Task: estimate the r²SCAN+D3(BJ)-ATM result for Hg3STeSe [Cc].
Answer: energy of mixing from Hg3SSe2 and Hg3STe2 in the Cc structure 2.601 meV/atom